Computed values

1. interstitial O in the GeO2/Ge(001) interface region, 7.6 Å into the Ge from interface 1, bonded to 2 Ge at charge 0: r2SCAN (remark: one site in one model; shallow levels aren't counted) stable charge across the gap of Ge 0.00 e